Compound  Method  Optical reflectance for 589 nm light [%]  Real part of the complex refractive index at 589 nm  Im(ñ) at 589 nm  Real part of the complex refractive index at 193 nm  Im(ñ) at 193 nm
pyrochlore Lu2Ru2O7  r2SCAN  22.89  2.821  0.184  2.035  1.143